DFT results

| Formula | Space group | Case | Theory | DOS within ~0.2 eV of EF [states/eV per atom] |
|---|---|---|---|---|
| La2PdCuGe2 | P-6m2 | (11-20) surface, 8.6 Å film | HSE | 0.677 |